Calculated properties

Formula & Space group & Theory & Result \\
\hline
Ga₄Cu₂NiSr & R-3m & DFT (r2SCAN) & elastic constant (C11) 161 GPa; elastic constant (C12) 68.3 GPa; elastic constant (C13) 38.9 GPa; elastic constant (C33) 115 GPa; elastic constant (C44) 38.3 GPa; elastic constant (C14) -23.9 GPa \\
GaCoHf₄ & P4/mcc & DFT (r2SCAN) & electrons per atom (filled shells, Hf 5d) 3.0; band centre from the Fermi level (filled shells, Hf 5d) -1.63 eV; electrons per atom (filled shells, Co 3d) 7.9; band centre from the Fermi level (filled shells, Co 3d) -2.09 eV; electrons per atom (filled shells, Ga 4s) 1.1; band centre from the Fermi level (filled shells, Ga 4s) -6.61 eV \\
PaCs₅S₅ & C2 & r2SCAN + SOC & valence spin splitting 4 meV; conduction spin splitting 11 meV \\
GaPd₄MgSc₂ & P4/mmm & DFT (r2SCAN) & width of hyperbolic range 0.00 eV; mean interband ε2 from 800 to 2500 nm 24 \\